Calculated properties

Compound; Space group; Functional; ion-clamped dielectric constant (r²SCAN)
ScAlF6 (scandium aluminum fluoride); No. 149; DFT (r2SCAN); 2.21